First-principles data

At the r2SCAN level, RaHfO3 (Pm-3m) shows a net spin moment of 0.00 μB/atom. At the r2SCAN level, LaYAl2O6 (R32) shows a net spin moment of 0.00 μB/atom. As measured, LuFeO3 (orthoferrite, Pnma) has a saturation moment per atom of 0.0108 μB (in a saturating field, weak ferromagnetic moment of canted antiferromagnet). At the r2SCAN+U level, LuFeO3 (R3c) shows a net spin moment of 0.00 μB/atom. According to r2SCAN+rVV10, LaMg3As3 (P63mc) has a net spin moment of 0.00 μB/atom. At the r2SCAN+rVV10 level, Sn3SbAs (P3m1) shows a net spin moment of 0.00 μB/atom. According to r2SCAN+U, MgSn2VO6 (R3) has a net spin moment of 0.00 μB/atom. At the r2SCAN+U level, NaAlV3O8 (R-3m) shows a net spin moment of 0.00 μB/atom. At the r2SCAN level, Sc4Mg3Ag3 (P63/mmc) (remark: the magnetic order is undecided) shows a net spin moment of 0.14 μB/atom.